DFT results

Q: What does LAK give for TaW3Ge4Si4 (No. 8) (remark: doubtful: it includes the strain energy of another functional's geometry)?
A: The E_form is -0.02 eV/atom.